Computed values

Calculations on interstitial H near the interface of SiO2 on Si(001) under 1.5% biaxial tension (site in a-SiO2 at 5.5 Å from interface no. 1, bound to 1 O in the +1 state and to 1 Si in the -1 state) with TASK (remark: one site in one model; shallow levels aren't counted) yield a thermodynamically stable charge state with the Fermi level at the Si valence band maximum of 1 e and a stable defect charge at the n-type limit of the Si gap (E_F = E_CBM) of -1 e.